DFT results

1. GeOS in P4/nmm, tetragonal: r2SCAN+rVV10 DOS near E_F (about ±0.2 eV) 0.449 states/eV per atom
2. CdF3Li in Pm-3m, cubic: r2SCAN electron band mass 0.34 mₑ
3. magnesium metasilicate in C2/m, monoclinic, ε_biax = +3% in the (100) plane: LDA frequency of the lowest Γ-point optical mode (negative values denote imaginary frequencies) 159.6 1/cm
4. CrCsP2Te7 in C2, monoclinic, uniaxially strained by +2% along [100]: PW91 magnetic moment per atom 0.3 Bohr magnetons per atom